vdW-DF-C09 gives ordered Hf0.5Ti0.5Ge (Cmmm) (uniaxially strained by +3% along [010], zero transverse strain) a density of states N(E) averaged over approximately E_F ± 0.2 eV of 0.475 states/eV per atom, an E(ε) − E(0) of 6.686 meV/atom and an axial stress under uniaxial loading (tensile positive) of 3.731 GPa.
DFT-LDA predicts that Pt3NiSi4 (R3) has a density of states N(E) averaged over approximately E_F ± 0.2 eV of 0.336 states/eV per atom.